Relaxed structures from a DFT study of the reaction N-H* + In(NMe2)3 → N-In(NMe2)2* + HNMe2 (first ligand exchange) on β-Si3N4(0001) with 6.0 NH2 and 6.0 NH per nm²

They can include metastable forms, forms that only their symmetry keeps from distorting, and reference structures, such as a clean host or a free molecule. Many lattices were held, and may come from another functional. Learned potentials proposed many of the starting structures, and made any amorphous part.

A slab (6 C, 63 H, 1 In, 72 N and 45 Si atoms), relaxed in r2SCAN+rVV10 with the first 60 atoms held:
187
Lattice="13.1581 0 0 -6.5791 11.3953 0 0 0 27.5" pbc="T T F"
H 10.907 0.976 6
H 6.859 1.361 6
H 1.971 1.461 6
H 4.328 4.775 6
H 0.28 5.159 6
H 8.55 5.26 6
H -2.251 8.573 6
H 6.859 8.958 6
H 1.971 9.058 6
H 4.546 1.866 6.36
H -0.657 2.727 6.36
H 9.268 3.005 6.359
H -2.033 5.664 6.36
H 5.922 6.525 6.36
H 2.69 6.803 6.359
H 4.546 9.463 6.36
H -0.657 10.323 6.36
H -3.89 10.602 6.359
N 8.772 0 7.197
Si 10.487 0.212 7.197
Si 7.731 1.378 7.197
Si 1.52 2.207 7.197
N -0.203 2.392 7.197
N 4.609 2.426 7.197
N 8.752 2.779 7.197
N 2.193 3.798 7.197
Si 3.908 4.011 7.197
Si 1.152 5.177 7.197
Si 8.099 6.006 7.197
N -1.97 6.225 7.197
N 6.376 6.19 7.197
N 2.173 6.577 7.197
N -4.386 7.597 7.197
Si -2.672 7.809 7.197
Si 7.731 8.975 7.197
Si 1.52 9.804 7.197
N -0.203 9.989 7.197
N 4.609 10.023 7.197
N -4.406 10.375 7.197
N 4.386 0 8.649
N 10.985 1.02 8.649
N 1.97 1.372 8.649
N 6.782 1.406 8.649
Si 5.059 1.591 8.649
Si -1.152 2.42 8.649
Si 9.251 3.586 8.649
N -2.193 3.798 8.649
N 4.406 4.818 8.649
N 0.203 5.205 8.649
N 8.549 5.171 8.649
Si -1.52 5.39 8.649
Si 5.427 6.218 8.649
Si 2.672 7.384 8.649
N 4.386 7.597 8.649
N -2.173 8.617 8.649
N 1.97 8.969 8.649
N 6.782 9.003 8.649
Si 5.059 9.188 8.649
Si -1.152 10.017 8.649
Si -3.908 11.183 8.649
Si 10.492 0.199 10.094
Si 7.738 1.386 10.099
Si 1.508 2.208 10.099
N -0.218 2.391 10.094
N 4.618 2.414 10.094
N 8.763 2.79 10.103
N 2.193 3.798 10.13
Si 3.914 3.999 10.102
Si 1.161 5.189 10.101
Si 8.086 6.009 10.102
N -1.963 6.211 10.095
N 6.36 6.192 10.095
N 2.181 6.591 10.095
N -4.387 7.599 10.129
Si -2.666 7.799 10.102
Si 7.737 8.988 10.103
Si 1.504 9.804 10.1
N -0.22 9.989 10.094
N 4.622 10.012 10.098
N -4.399 10.389 10.094
N 2.195 11.394 10.123
N 10.987 1.007 11.549
N 1.955 1.374 11.548
N 6.793 1.401 11.547
N 1.951 8.977 11.55
N 4.386 0 11.647
Si 5.076 1.586 11.554
Si -1.158 2.411 11.554
Si 9.246 3.607 11.562
N 4.409 4.805 11.553
N 0.216 5.211 11.554
N 8.539 5.184 11.558
Si -1.501 5.388 11.557
Si 5.412 6.21 11.554
Si 2.663 7.405 11.557
N -2.168 8.6 11.554
N 6.795 9.018 11.56
Si 5.078 9.186 11.562
Si -1.162 10.005 11.557
Si -3.91 11.196 11.555
N -2.19 3.799 11.659
N 4.383 7.603 11.651
N -0.148 2.418 12.94
N 4.577 2.459 12.935
N 8.721 2.733 12.936
N 6.416 6.216 12.935
N -2.01 6.255 12.939
N 2.167 6.524 12.934
N -0.161 10.004 12.938
N -4.408 10.323 12.937
Si 10.446 0.206 12.981
Si 7.706 1.36 13.018
Si 1.556 2.205 13.012
Si 3.905 4.029 13.019
Si 1.15 5.158 13.015
Si 8.107 6.015 13.017
Si -2.678 7.828 13.02
Si 7.724 8.96 13.025
Si 1.532 9.79 13.027
N 4.573 10.055 12.956
N 8.761 0.001 13.158
N 2.2 3.797 13.173
N -4.382 7.598 13.174
H 4.168 1.825 13.623
H -0.445 3.145 13.596
H -2.409 5.619 13.629
H 2.914 6.501 13.629
H 6.076 6.888 13.625
H 4.116 9.417 13.615
H -3.655 10.29 13.625
H -0.505 10.664 13.637
H 9.121 3.05 13.813
N 11.028 1.043 14.443
H 12.047 1.109 14.368
N 6.725 1.281 14.43
N 2.137 1.375 14.405
H 10.712 2.014 14.4
N 4.334 4.93 14.429
N 0.142 5.065 14.421
N -2.243 8.722 14.429
N 6.729 8.876 14.434
N 2.125 8.992 14.41
N 8.648 5.213 14.45
H 1.809 0.434 14.577
H 6.076 2.037 14.6
H 5.311 5.138 14.58
H -0.511 5.823 14.57
H 1.83 8.05 14.61
H -1.264 8.917 14.59
H 6.061 9.618 14.592
H 8.211 4.363 14.781
H 8.774 5.849 15.227
H 2.286 9.569 15.248
H 7.246 1.045 15.264
H 2.122 1.921 15.256
H 3.883 4.624 15.282
H 0.641 4.843 15.274
H -2.711 8.443 15.281
H 7.226 8.656 15.288
H -1.816 3.565 16.129
H 0.033 1.983 16.16
N 9.467 2.664 16.523
In 10.382 0.744 16.612
H 10.078 4.684 16.634
C 10.482 3.673 16.801
N 2.713 10.39 16.915
H 2.977 8.297 17.001
H 4.476 9.242 16.999
H 0.813 11.28 17.131
C 0.12 1.598 17.183
H 7.522 2.179 17.186
H 7.884 3.91 17.152
H 0.813 9.515 17.169
H 1.142 1.191 17.291
N 12.292 0.578 17.443
C 8.312 2.914 17.367
C 3.448 9.225 17.372
C 1.379 10.411 17.479
H 10.864 3.651 17.839
H 0.056 2.467 17.869
H 8.533 2.904 18.451
H 3.488 9.14 18.472
H 1.37 10.428 18.583
C 12.403 0.111 18.809
H 5.063 10.753 19.028
H -6.35 11.041 18.987
H 12.3 0.92 19.559

A slab (6 C, 63 H, 1 In, 72 N and 45 Si atoms), relaxed in r2SCAN+rVV10 with the first 60 atoms held:
187
Lattice="13.1581 0 0 -6.5791 11.3953 0 0 0 27.5" pbc="T T F"
H 10.907 0.976 6
H 6.859 1.361 6
H 1.971 1.461 6
H 4.328 4.775 6
H 0.28 5.159 6
H 8.55 5.26 6
H -2.251 8.573 6
H 6.859 8.958 6
H 1.971 9.058 6
H 4.546 1.866 6.36
H -0.657 2.727 6.36
H 9.268 3.005 6.359
H -2.033 5.664 6.36
H 5.922 6.525 6.36
H 2.69 6.803 6.359
H 4.546 9.463 6.36
H -0.657 10.323 6.36
H -3.89 10.602 6.359
N 8.772 0 7.197
Si 10.487 0.212 7.197
Si 7.731 1.378 7.197
Si 1.52 2.207 7.197
N -0.203 2.392 7.197
N 4.609 2.426 7.197
N 8.752 2.779 7.197
N 2.193 3.798 7.197
Si 3.908 4.011 7.197
Si 1.152 5.177 7.197
Si 8.099 6.006 7.197
N -1.97 6.225 7.197
N 6.376 6.19 7.197
N 2.173 6.577 7.197
N -4.386 7.597 7.197
Si -2.672 7.809 7.197
Si 7.731 8.975 7.197
Si 1.52 9.804 7.197
N -0.203 9.989 7.197
N 4.609 10.023 7.197
N -4.406 10.375 7.197
N 4.386 0 8.649
N 10.985 1.02 8.649
N 1.97 1.372 8.649
N 6.782 1.406 8.649
Si 5.059 1.591 8.649
Si -1.152 2.42 8.649
Si 9.251 3.586 8.649
N -2.193 3.798 8.649
N 4.406 4.818 8.649
N 0.203 5.205 8.649
N 8.549 5.171 8.649
Si -1.52 5.39 8.649
Si 5.427 6.218 8.649
Si 2.672 7.384 8.649
N 4.386 7.597 8.649
N -2.173 8.617 8.649
N 1.97 8.969 8.649
N 6.782 9.003 8.649
Si 5.059 9.188 8.649
Si -1.152 10.017 8.649
Si -3.908 11.183 8.649
N 8.772 0.002 10.126
Si 10.494 0.201 10.105
Si 7.738 1.39 10.104
Si 1.506 2.208 10.1
N -0.218 2.392 10.094
N 4.618 2.412 10.097
N 8.759 2.794 10.091
N 2.194 3.799 10.132
Si 3.915 3.997 10.103
Si 1.16 5.189 10.101
Si 8.084 6.008 10.098
N -1.963 6.211 10.095
N 6.36 6.191 10.093
N 2.181 6.59 10.094
N -4.387 7.598 10.133
Si -2.666 7.797 10.101
Si 7.736 8.989 10.104
Si 1.508 9.807 10.101
N -0.219 9.99 10.094
N 4.618 10.01 10.094
N -4.398 10.39 10.095
Si 9.251 3.602 11.547
Si -1.165 10.005 11.55
N 10.995 0.997 11.557
N 1.955 1.377 11.554
N 6.798 1.429 11.563
Si 5.081 1.59 11.562
Si -1.162 2.4 11.557
N -2.189 3.796 11.646
N 4.417 4.799 11.556
N 0.217 5.22 11.557
N 8.534 5.176 11.553
Si -1.502 5.382 11.554
Si 5.411 6.211 11.551
Si 2.664 7.404 11.554
N 4.383 7.598 11.64
N -2.171 8.597 11.557
N 1.949 8.974 11.552
N 6.795 9.019 11.56
Si 5.072 9.186 11.558
Si -3.91 11.199 11.555
N 4.388 0.002 11.651
N -0.148 2.432 12.935
N 8.765 2.73 12.929
N -2.024 6.244 12.937
N 6.418 6.234 12.931
N 2.173 6.531 12.938
N -0.157 10.008 12.928
N 4.559 10.043 12.939
N -4.397 10.319 12.937
Si 10.483 0.227 13.039
Si 7.74 1.365 13.026
Si 1.545 2.215 13.014
N 4.569 2.45 12.952
Si 3.906 4.029 13.022
Si 1.152 5.166 13.016
Si 8.11 6.017 13.004
Si -2.681 7.821 13.019
Si 7.721 8.964 13.024
Si 1.543 9.804 13.02
N 2.2 3.804 13.18
N -4.385 7.598 13.191
N 2.193 11.393 13.154
H 4.096 1.822 13.607
H 9.552 2.641 13.575
H -0.483 3.12 13.611
H -2.419 5.608 13.63
H 2.926 6.497 13.627
H 6.083 6.921 13.608
H 4.139 9.414 13.626
H -3.641 10.278 13.622
H -0.557 10.602 13.648
N 10.919 1.1 14.437
H 11.905 1.346 14.443
N 2.125 1.378 14.412
N 4.338 4.942 14.424
N 0.149 5.097 14.43
N 8.59 5.136 14.434
N -2.224 8.707 14.436
N 6.725 8.901 14.434
N 2.08 9.011 14.446
H 1.813 0.423 14.532
N 6.885 1.419 14.522
H 8.124 4.231 14.454
H 6.002 1.909 14.575
H 5.316 5.159 14.559
H -0.502 5.863 14.551
H 1.777 8.059 14.601
H -1.233 8.842 14.589
H 6.047 9.643 14.557
H 6.918 0.599 15.112
H 2.032 1.899 15.276
H 3.902 4.63 15.281
H 0.672 4.93 15.281
H 8.345 5.667 15.265
H -2.677 8.377 15.279
H 7.224 8.718 15.295
H 1.96 9.598 15.277
H 9.4 3.288 15.643
H -1.476 3.389 16.127
H 0.079 0.687 16.169
In 10.182 0.734 16.334
N 9.664 3.015 16.59
H -2.329 4.774 16.842
C 10.944 3.683 16.877
N 2.039 10.879 16.958
H 3.392 9.268 17.139
H 7.103 0.931 17.172
H 7.643 3.081 17.152
C -0.025 0.76 17.257
C 8.604 3.461 17.501
H 0.37 1.756 17.56
H 8.559 4.557 17.552
H 0.662 0.014 17.7
C 7.483 0.036 17.67
N 11.774 0.539 17.655
H 1.737 8.919 17.67
C 2.524 9.693 17.651
H 0.081 10.698 17.706
H -1.859 3.38 17.864
H 8.797 3.076 18.505
H 7.705 0.305 18.721
H 2.813 9.878 18.701
C 11.607 0.573 19.083
H 10.556 0.431 19.357
H 11.939 1.53 19.537
H 5.608 11.174 19.588

A slab (6 C, 63 H, 1 In, 72 N and 45 Si atoms), relaxed in r2SCAN+rVV10 with the first 60 atoms held:
187
Lattice="13.1581 0 0 -6.5791 11.3953 0 0 0 27.5" pbc="T T F"
H 10.907 0.976 6
H 6.859 1.361 6
H 1.971 1.461 6
H 4.328 4.775 6
H 0.28 5.159 6
H 8.55 5.26 6
H -2.251 8.573 6
H 6.859 8.958 6
H 1.971 9.058 6
H 4.546 1.866 6.36
H -0.657 2.727 6.36
H 9.269 3.005 6.359
H -2.033 5.664 6.36
H 5.922 6.525 6.36
H 2.689 6.803 6.359
H 4.546 9.463 6.36
H -0.657 10.323 6.36
H -3.89 10.602 6.359
N 8.772 0 7.197
Si 10.487 0.212 7.197
Si 7.731 1.379 7.197
Si 1.52 2.207 7.197
N -0.203 2.392 7.197
N 4.609 2.426 7.197
N 8.752 2.779 7.197
N 2.193 3.798 7.197
Si 3.908 4.011 7.197
Si 1.152 5.177 7.197
Si 8.099 6.006 7.197
N -1.97 6.225 7.197
N 6.376 6.191 7.197
N 2.173 6.577 7.197
N -4.386 7.597 7.197
Si -2.672 7.809 7.197
Si 7.731 8.975 7.197
Si 1.52 9.804 7.197
N -0.203 9.989 7.197
N 4.609 10.023 7.197
N -4.406 10.375 7.197
N 4.386 0 8.649
N 10.985 1.02 8.649
N 1.97 1.372 8.649
N 6.783 1.406 8.649
Si 5.059 1.591 8.649
Si -1.152 2.42 8.649
Si 9.251 3.586 8.649
N -2.193 3.799 8.649
N 4.406 4.818 8.649
N 0.203 5.205 8.649
N 8.549 5.171 8.649
Si -1.52 5.389 8.649
Si 5.427 6.218 8.649
Si 2.672 7.384 8.649
N 4.386 7.597 8.649
N -2.173 8.617 8.649
N 1.97 8.969 8.649
N 6.782 9.003 8.649
Si 5.059 9.188 8.649
Si -1.152 10.017 8.649
Si -3.908 11.183 8.649
N 8.77 0.001 10.116
Si 10.49 0.207 10.1
Si 7.739 1.392 10.1
Si 1.506 2.207 10.102
N -0.218 2.393 10.095
N 4.617 2.409 10.097
N 8.759 2.795 10.094
N 2.193 3.797 10.128
Si 3.913 3.995 10.1
Si 1.159 5.186 10.101
Si 8.088 6.007 10.1
N -1.96 6.213 10.095
N 6.362 6.189 10.094
N 2.182 6.587 10.091
N -4.385 7.597 10.124
Si -2.664 7.798 10.103
Si 7.74 8.985 10.101
Si 1.506 9.808 10.09
N -0.219 9.985 10.1
N 4.613 10.011 10.1
N -4.399 10.39 10.096
N 10.971 1.022 11.545
Si 2.675 7.395 11.545
N 1.97 8.975 11.537
N 1.959 1.379 11.556
N 6.796 1.414 11.552
Si 5.079 1.584 11.56
Si -1.164 2.411 11.557
Si 9.249 3.604 11.556
N 4.409 4.797 11.553
N 0.218 5.22 11.556
N 8.533 5.177 11.552
Si -1.502 5.391 11.559
Si 5.418 6.198 11.552
N 4.392 7.592 11.646
N -2.174 8.6 11.557
N 6.799 9.003 11.559
Si 5.079 9.183 11.554
Si -1.161 9.995 11.567
Si -3.908 11.201 11.556
N -2.19 3.805 11.65
N -2.187 11.39 11.658
N -0.158 2.405 12.941
N 4.586 2.453 12.947
N 8.744 2.739 12.938
N 6.425 6.204 12.935
N -2.001 6.263 12.942
N 2.188 6.52 12.937
N 4.592 10.072 12.931
N -4.412 10.335 12.942
Si 10.49 0.245 13.023
Si 7.727 1.369 13.012
Si 1.538 2.207 13.022
Si 3.902 4.016 13.017
Si 1.143 5.158 13.02
Si 8.123 6.002 13.019
Si -2.675 7.83 13.031
Si 7.741 8.959 13.012
Si 1.544 9.839 12.969
N -0.149 9.968 12.954
N 8.784 0.007 13.12
N 2.196 3.799 13.171
N 8.77 7.591 13.16
H 4.18 1.823 13.64
H 9.497 2.691 13.628
H -0.51 3.057 13.643
H -2.399 5.629 13.636
H 2.974 6.41 13.583
H -3.643 10.273 13.613
H 6.021 6.788 13.662
H -0.513 10.578 13.687
H 4.963 9.648 13.776
H 1.75 7.971 14.31
H 3.086 8.88 14.341
N 2.12 1.392 14.429
N 4.327 4.933 14.419
N 0.156 5.106 14.434
N 8.68 5.189 14.431
N -2.319 8.737 14.442
N 2.068 8.943 14.409
N 10.86 1.104 14.453
N 6.782 1.262 14.453
N 6.766 8.977 14.465
H 1.849 0.43 14.574
H 6.133 2.014 14.643
H 8.384 4.24 14.609
H 5.307 5.066 14.626
H -0.502 5.864 14.564
H 11.813 1.33 14.692
H -1.39 8.888 14.834
H 6.589 9.895 14.859
H 7.124 8.381 15.201
H -2.965 8.54 15.196
H 10.285 0.826 15.254
H 7.373 1.075 15.258
H 2.077 1.928 15.285
H 3.805 4.705 15.256
H 0.674 4.936 15.288
H 8.737 5.74 15.276
H 4.217 7.722 15.815
H -0.948 11.276 16.499
In 1.69 9.477 16.564
N -0.381 9.263 16.714
H 4.57 10.432 16.714
C 4.062 7.526 16.883
H -2.274 10.171 16.853
N 2.67 11.335 16.876
H 4.335 6.468 17.05
H -0.155 7.217 17.15
H -1.837 7.777 17.069
C -1.216 10.389 17.081
N 2.697 7.771 17.283
H 11.159 0.658 17.428
H 7.537 1.053 17.418
C -0.817 8.056 17.389
H 4.811 8.125 17.443
C 4.018 11.105 17.381
C 8.57 0.892 17.741
H 9.083 1.869 17.715
H -1.173 10.647 18.156
H 4.05 10.667 18.395
H -0.855 8.153 18.49
C 2.538 7.482 18.693
H 8.534 0.585 18.803
H 2.768 6.423 18.906
H 1.507 7.661 19.015
H 3.202 8.08 19.349

A slab (6 C, 63 H, 1 In, 72 N and 45 Si atoms), relaxed in r2SCAN+rVV10 with the first 60 atoms held:
187
Lattice="13.1581 0 0 -6.5791 11.3953 0 0 0 27.5" pbc="T T F"
H 10.907 0.976 6
H 6.859 1.361 6
H 1.971 1.461 6
H 4.328 4.775 6
H 0.28 5.159 6
H 8.55 5.26 6
H -2.251 8.573 6
H 6.859 8.958 6
H 1.971 9.058 6
H 4.546 1.866 6.36
H -0.657 2.727 6.36
H 9.269 3.005 6.359
H -2.033 5.664 6.36
H 5.922 6.525 6.36
H 2.689 6.803 6.359
H 4.546 9.463 6.36
H -0.657 10.323 6.36
H -3.89 10.602 6.359
N 8.772 0 7.197
Si 10.487 0.212 7.197
Si 7.731 1.379 7.197
Si 1.52 2.207 7.197
N -0.203 2.392 7.197
N 4.609 2.426 7.197
N 8.752 2.779 7.197
N 2.193 3.798 7.197
Si 3.908 4.011 7.197
Si 1.152 5.177 7.197
Si 8.099 6.006 7.197
N -1.97 6.225 7.197
N 6.376 6.191 7.197
N 2.173 6.577 7.197
N -4.386 7.597 7.197
Si -2.672 7.809 7.197
Si 7.731 8.975 7.197
Si 1.52 9.804 7.197
N -0.203 9.989 7.197
N 4.609 10.023 7.197
N -4.406 10.375 7.197
N 4.386 0 8.649
N 10.985 1.02 8.649
N 1.97 1.372 8.649
N 6.783 1.406 8.649
Si 5.059 1.591 8.649
Si -1.152 2.42 8.649
Si 9.251 3.586 8.649
N -2.193 3.799 8.649
N 4.406 4.818 8.649
N 0.203 5.205 8.649
N 8.549 5.171 8.649
Si -1.52 5.389 8.649
Si 5.427 6.218 8.649
Si 2.672 7.384 8.649
N 4.386 7.597 8.649
N -2.173 8.617 8.649
N 1.97 8.969 8.649
N 6.782 9.003 8.649
Si 5.059 9.188 8.649
Si -1.152 10.017 8.649
Si -3.908 11.183 8.649
N 8.772 -0.001 10.123
Si 10.49 0.2 10.101
Si 7.738 1.387 10.1
Si 1.513 2.208 10.1
N -0.216 2.396 10.1
N 4.619 2.412 10.094
N 8.758 2.792 10.094
N 2.194 3.8 10.117
Si 3.915 3.997 10.099
Si 1.162 5.187 10.092
Si 8.082 6.008 10.1
N -1.963 6.211 10.093
N 6.358 6.193 10.096
N 2.177 6.593 10.1
N -4.386 7.597 10.128
Si -2.666 7.798 10.102
Si 7.738 8.987 10.102
Si 1.506 9.804 10.103
N -0.219 9.985 10.095
N 4.62 10.011 10.095
N -4.398 10.388 10.095
N 1.976 1.383 11.546
N 0.211 5.204 11.545
Si -1.51 5.382 11.549
N 10.977 1.007 11.556
N 6.796 1.416 11.551
Si 5.076 1.581 11.554
Si -1.166 2.406 11.553
Si 9.239 3.604 11.552
N 10.958 3.797 11.647
N 4.407 4.803 11.55
N 8.528 5.178 11.554
Si 5.409 6.207 11.556
Si 2.658 7.406 11.566
N -2.166 8.593 11.559
N 1.955 8.98 11.557
N 6.795 9.01 11.556
Si 5.076 9.181 11.556
Si -1.159 9.999 11.56
Si -3.91 11.198 11.557
N -2.19 11.388 11.649
N 4.378 7.597 11.654
N -0.151 2.386 12.929
N 4.576 2.449 12.934
N 8.742 2.728 12.934
N -2.021 6.239 12.944
N 6.407 6.205 12.942
N -0.155 9.998 12.943
N 4.578 10.052 12.94
N -4.419 10.331 12.941
Si 10.469 0.215 13.01
Si 7.716 1.361 13.018
Si 1.546 2.191 13.022
Si 3.904 4.017 13.008
Si 1.176 5.141 12.977
Si 8.101 6.008 13.016
N 2.135 6.542 12.954
Si -2.684 7.824 13.022
Si 7.721 8.959 13.023
Si 1.54 9.799 13.032
N 2.197 3.786 13.124
N 8.77 0.007 13.159
N 8.77 7.593 13.175
H 4.159 1.823 13.624
H -2.51 5.609 13.585
H 6.064 6.872 13.635
H 4.14 9.418 13.613
H -3.678 10.312 13.643
H -0.503 10.663 13.635
H 9.457 2.773 13.656
H 2.843 6.561 13.688
H -0.701 2.341 13.781
H -0.474 5.962 14.347
N 6.73 1.286 14.427
H -0.433 4.354 14.434
N 4.297 4.882 14.448
N 0.175 5.175 14.449
N 8.663 5.173 14.418
N -2.237 8.708 14.434
N 6.726 8.864 14.429
N 2.15 9.045 14.444
N 10.965 1.057 14.462
N 2.103 1.443 14.454
H 6.055 2.018 14.598
H 8.297 4.248 14.595
H 5.276 5.071 14.621
H -1.257 8.912 14.576
H 6.032 9.582 14.58
H 1.82 0.508 14.704
H 11.87 0.786 14.832
H 1.845 8.16 14.849
H 10.285 0.988 15.211
H 2.173 2.083 15.249
H 2.308 9.707 15.193
H 7.178 0.972 15.277
H 3.861 4.445 15.255
H 8.681 5.726 15.266
H -2.672 8.39 15.291
H 7.208 8.62 15.284
H -2.047 5.89 15.869
H 3.835 6.598 16.292
H 10.674 4.246 16.369
In 0.95 5.211 16.601
C -2.145 5.237 16.743
N 1.833 7.103 16.694
H 3.573 8.286 16.727
H 0.294 2.286 16.944
N 2.059 3.44 16.919
C 3.253 7.252 16.947
H 1.319 9.089 17.19
H 1.773 1.383 17.325
H 3.899 4.397 17.34
H -2.986 5.638 17.342
H 0.001 7.906 17.353
C 1.259 2.351 17.459
H 3.925 2.629 17.494
N -0.934 5.205 17.513
C 1.076 8.053 17.489
C 3.309 3.531 17.657
H 3.543 7.052 17.996
H 1.053 2.448 18.539
H -1.432 3.422 18.598
H 1.282 7.985 18.573
H 3.167 3.621 18.75
C -1.114 4.475 18.744
H -0.188 4.456 19.329
H -1.887 4.949 19.376

A slab (6 C, 63 H, 1 In, 72 N and 45 Si atoms), relaxed in r2SCAN+rVV10 with the first 60 atoms held:
187
Lattice="13.1581 0 0 -6.5791 11.3953 0 0 0 27.5" pbc="T T F"
H 10.907 0.976 6
H 6.859 1.361 6
H 1.971 1.461 6
H 4.328 4.775 6
H 0.28 5.159 6
H 8.55 5.26 6
H -2.251 8.573 6
H 6.859 8.958 6
H 1.971 9.058 6
H 4.546 1.866 6.36
H -0.657 2.727 6.36
H 9.269 3.005 6.359
H -2.033 5.664 6.36
H 5.922 6.525 6.36
H 2.689 6.803 6.359
H 4.546 9.463 6.36
H -0.657 10.323 6.36
H -3.89 10.602 6.359
N 8.772 0 7.197
Si 10.487 0.212 7.197
Si 7.731 1.379 7.197
Si 1.52 2.207 7.197
N -0.203 2.392 7.197
N 4.609 2.426 7.197
N 8.752 2.779 7.197
N 2.193 3.798 7.197
Si 3.908 4.011 7.197
Si 1.152 5.177 7.197
Si 8.099 6.006 7.197
N -1.97 6.225 7.197
N 6.376 6.191 7.197
N 2.173 6.577 7.197
N -4.386 7.597 7.197
Si -2.672 7.809 7.197
Si 7.731 8.975 7.197
Si 1.52 9.804 7.197
N -0.203 9.989 7.197
N 4.609 10.023 7.197
N -4.406 10.375 7.197
N 4.386 0 8.649
N 10.985 1.02 8.649
N 1.97 1.372 8.649
N 6.783 1.406 8.649
Si 5.059 1.591 8.649
Si -1.152 2.42 8.649
Si 9.251 3.586 8.649
N -2.193 3.799 8.649
N 4.406 4.818 8.649
N 0.203 5.205 8.649
N 8.549 5.171 8.649
Si -1.52 5.389 8.649
Si 5.427 6.218 8.649
Si 2.672 7.384 8.649
N 4.386 7.597 8.649
N -2.173 8.617 8.649
N 1.97 8.969 8.649
N 6.782 9.003 8.649
Si 5.059 9.188 8.649
Si -1.152 10.017 8.649
Si -3.908 11.183 8.649
N 8.77 0 10.116
Si 10.489 0.206 10.099
Si 7.74 1.392 10.098
Si 1.506 2.208 10.102
N -0.217 2.392 10.094
N 4.615 2.41 10.095
N 8.759 2.794 10.093
N 2.193 3.798 10.126
Si 3.913 3.995 10.1
Si 1.159 5.188 10.101
Si 8.087 6.008 10.1
N -1.959 6.213 10.095
N 6.361 6.189 10.094
N 2.181 6.591 10.096
N -4.385 7.597 10.124
Si -2.664 7.797 10.103
Si 7.74 8.985 10.101
Si 1.506 9.807 10.094
N -0.219 9.983 10.1
N 4.612 10.01 10.1
N -4.4 10.39 10.095
N 10.973 1.02 11.542
N 6.794 1.416 11.548
N 1.966 8.978 11.549
N 1.959 1.378 11.555
Si 5.077 1.581 11.556
Si -1.163 2.409 11.555
Si 9.252 3.606 11.552
N -2.188 3.804 11.647
N 4.409 4.797 11.554
N 0.22 5.221 11.556
N 8.534 5.177 11.551
Si -1.5 5.391 11.558
Si 5.417 6.2 11.553
Si 2.669 7.398 11.556
N -2.174 8.597 11.56
N 6.797 9.002 11.557
Si 5.077 9.182 11.554
Si -1.162 9.994 11.566
Si -3.909 11.2 11.556
N 4.388 7.592 11.651
N -2.189 11.388 11.654
N -0.158 2.401 12.939
N 4.579 2.445 12.941
N 8.749 2.741 12.933
N 6.425 6.206 12.934
N -2.003 6.259 12.942
N 4.589 10.074 12.928
N -4.413 10.332 12.941
Si 10.487 0.245 13.018
Si 7.728 1.375 13.005
Si 1.539 2.207 13.021
Si 3.904 4.012 13.015
Si 1.143 5.157 13.021
Si 8.122 6.001 13.017
N 2.174 6.53 12.951
Si -2.675 7.827 13.033
Si 7.737 8.958 13.011
Si 1.538 9.845 12.983
N -0.155 9.977 12.956
N 8.782 0.013 13.119
N 2.197 3.799 13.174
N 8.768 7.591 13.162
H 4.168 1.816 13.632
H 9.503 2.69 13.62
H -0.508 3.06 13.635
H -2.405 5.624 13.632
H 2.951 6.437 13.61
H -3.644 10.267 13.613
H 6.026 6.797 13.658
H -0.523 10.587 13.686
H 4.902 9.62 13.779
N 10.856 1.108 14.445
N 6.785 1.283 14.446
N 2.12 1.391 14.427
N 4.353 4.91 14.421
N 0.14 5.072 14.423
N 8.681 5.184 14.428
H 1.641 8.039 14.418
N -2.322 8.722 14.451
H 3.015 8.881 14.478
N 2 8.996 14.474
N 6.758 8.968 14.461
H 1.854 0.428 14.571
H 6.128 2.034 14.615
H 8.386 4.233 14.595
H 5.341 5.04 14.591
H -0.522 5.82 14.582
H 11.804 1.337 14.7
H -1.4 8.904 14.844
H 6.545 9.888 14.832
H 10.249 0.886 15.236
H 7.39 1.141 15.25
H 7.15 8.409 15.209
H -2.963 8.517 15.207
H 2.082 1.925 15.285
H 3.877 4.623 15.267
H 0.625 4.822 15.274
H 8.717 5.729 15.278
H 3.187 6.69 16.039
H 5.469 0.027 16.159
H 1.435 6.729 16.318
In 1.582 9.716 16.645
N -0.496 9.495 16.741
H -2.416 10.354 16.672
C 2.407 6.822 16.817
N 9.075 0.202 16.926
C -1.371 10.644 16.881
H 4.447 10.791 16.992
H 10.928 1.134 17.332
H 7.254 1.212 17.307
H -1.929 8.064 17.334
H 8.709 2.219 17.44
C 10.42 0.165 17.482
H 2.502 5.957 17.502
N 2.507 8.065 17.538
H 4.654 8.133 17.532
C 8.299 1.212 17.631
H -0.24 7.586 17.606
C -0.931 8.433 17.631
H -1.367 11.084 17.896
C 3.777 8.155 18.216
H 3.862 11.366 18.568
H 8.297 1.075 18.728
H -1.016 8.751 18.687
H 3.844 9.07 18.809
H 3.908 7.306 18.909
